formula & symmetry & system & functional & remark & result \\
\hline
the reaction ScBr2* → ScBr* + Br* on Al/Sc-terminated Al3Sc(111) & - & - & optB88-vdW//rev-vdW-DF2 & this method puts whole depositions too far uphill & reaction energy (each species adsorbed separately) 0.88 eV \\
orthorhombic (Pca2_1) HfO2(001) ferroelectric capacitor with Re(0001) electrodes at zero bias & - & thickness 8 cation layers, hcp-Re strained to the film's in-plane lattice, single domain, abrupt interfaces, cubic fluorite as the polarization reference & PBEsol on r²SCAN+rVV10 geometries & not checked against measurements; the electrode is strained by up to 5.3% & out-of-plane electric field in the film (negative if it opposes the polarization) 5.6 MV/cm \\
3-atom titanium nucleus on the clean MgO(100) surface & - & no reaction with the surface & rev-vdW-DF2 & the same calculation in r2SCAN+rVV10 missed its lab check & energy of the heaped or upright form less the flat-lying form 0.86 eV \\
CdI2-type VI2 & P-3m1 & - & rev-vdW-DF2 & open d shells are described poorly without a U & shortest I-V distance 2.833 Å \\
bare amorphous HfO2 & - & etch step *HfBr + HBr(g) → *HfBr-Br + H (on 1 O) (HBr splitting its H-Br bond; once the site has reacted with 1 HBr), 1.19 nm² cell & transition-state theory on rev-vdW-DF2//r²SCAN+rVV10 & not checked against measurements; a barrierless path may exist; a lower path may exist; one patch of a glass that a learned potential made & log10 of the rate of crossing the barrier in s⁻¹ (from the gas at 1 Torr, per free site, 25 °C) -1.9; log10 of the rate of crossing the barrier in s⁻¹ (from the gas at 1 Torr, per free site, 250 °C) -0.5; log10 of the rate of crossing the barrier in s⁻¹ (from the gas at 1 Torr, per free site, 600 °C) 0.4; log10 of the rate constant of crossing the barrier in s⁻¹ (from the adsorbed state, 25 °C) -1.4; log10 of the rate constant of crossing the barrier in s⁻¹ (from the adsorbed state, 250 °C) 4.2; log10 of the rate constant of crossing the barrier in s⁻¹ (from the adsorbed state, 600 °C) 7.1 \\
wurtzite AlN with Li on 2.08% of the cation sites and Si on 4.17% of the cation sites & - & stress-free, one quasi-random Al45Si2LiN48 cell & r²SCAN+rVV10 & - & effective coordination number of N 3.9; mean bond length of N 1.881 Å \\
the reaction BF2* → BF* + F* on Ru(0001) & - & - & optB88-vdW//rev-vdW-DF2 & not checked against measurements & reaction energy (each species adsorbed separately) 0.19 eV \\
amorphous In-Ga-Zn oxide (In:Ga:Zn = 2:3:1) & - & O atom (bonded to 3 Ga; 3.46 Å from the defect) at an O vacancy holding one H (charge +1; as H on metal; the missing O was bonded to 2 In and 1 Ga; nearest metals Ga at 1.7 Å, In at 2.1 Å, In at 3.3 Å, In at 3.5 Å and Ga at 3.6 Å) & DFT (r2SCAN) & such values missed their lab check; a learned potential made the glass & quadrupole coupling C_Q of ¹⁷O 5.57 MHz; field-gradient asymmetry η 0.17 \\
amorphous InGaZnO4 & - & O atom (bonded to 2 In, 1 Ga and 1 Zn at 1.96 to 2.23 Å), quenched structure 2, no defects & r²SCAN with semicore states & such values missed their lab check; a learned potential made the glass & quadrupole coupling C_Q of ¹⁷O 2.19 MHz \\
gas-phase reaction [Zn(SiH3)2]2 → 2 Zn(SiH3)2 & - & - & a collision-limit estimate on CCSD(T)//PBE0-D3(BJ) & not checked against measurements & log10 of an upper bound on the high-pressure rate constant in s⁻¹ (200 °C) 12.2; log10 of an upper bound on the high-pressure rate constant in s⁻¹ (300 °C) 13.0 \\
the aqueous oxidation of the Si-H bond of Si(OSiH3)(SiH3)(OH)-H (a cluster model of silicon with oxygen) by H2O2 & - & 3 further explicit waters, etchant at 1 mol/L, multistep oxidation & r²SCAN-D4/SMD//B3LYP-D4 & this method missed its lab check; the change with temperature is unreliable & log10 of the Eyring rate per bond in s⁻¹ (80 °C, 1 mol/L of etchant) 3.0 \\
HfO2 in the tetragonal P42/nmc structure with Nd replacing 6.25% of the cations, charge-balanced by vacancies on 1.56% of the O sites & - & epitaxial constraint: polar phase (111), biaxial strain +2%, orientation of lowest energy for this phase, 1 SQS, Hf30Nd2O63 & DFT (PBEsol) & not checked against measurements; the tetragonal cell is distorted, and is tetragonal only on average & shortest edge of the pseudocubic cell 5.108 Å; middle edge of the pseudocubic cell 5.154 Å; longest edge of the pseudocubic cell 5.175 Å \\
the reaction BHBr2* → BBr2* + H* on Mo(321) & - & - & harmonic transition-state theory on rev-vdW-DF2 & this method missed its lab check on barriers & log10 of the forward rate constant in s⁻¹ (200 °C) 8.3; log10 of the forward rate constant in s⁻¹ (300 °C) 9.2; log10 of the forward rate constant in s⁻¹ (400 °C) 9.8; log10 of the backward rate constant in s⁻¹ (300 °C, per site at unit coverages) 9.5; log10 of the reaction probability per collision from the gas (300 °C) 0.0 \\
gas-phase ligand-exchange reaction MoOCl4 + SiH2Cl2 → MoH(O)Cl3 + SiHCl3 & - & - & r²SCAN-D4//ωB97X-D3(BJ) & not checked against measurements & reaction enthalpy at 298 K -28.1 kJ/mol \\
reaction Ir(EtCp)(cod)* → Ir(cyclo[CCH2CH2CHCHCH2CH2CH])(EtCp)* + H* on Ir(111) precovered with 5.0 O per nm² & - & 1.61 nm² cell, cod: 1,5-cyclooctadiene & rev-vdW-DF2 & this method missed its lab check on clean surfaces' barriers; the barrier may be too high, as the path starts above the reactants' lowest state; any barrier to entering the layer is left out & energy of the transition state relative to the gas-phase reactant -0.54 eV \\
amorphous In-Ga-Zn oxide (In:Ga:Zn = 10:1:1) & - & In atom (bonded to 6 O; to 5 O without the defect; 3.85 Å from the defect) at an O vacancy holding one H (charge -1; as H on metal; the missing O was bonded to 3 In; nearest metals In at 2.1 Å, In at 2.2 Å, In at 2.3 Å, In at 2.6 Å and In at 3.6 Å) & HSE06 on r²SCAN geometries & such values missed their lab check, which had only other elements; a learned potential made the glass; it may ionize in a larger cell; metals trap two of the electrons, and in HSE06 such forms are almost never as stable as charge +1 & quadrupole coupling C_Q of ¹¹⁵In 203 MHz \\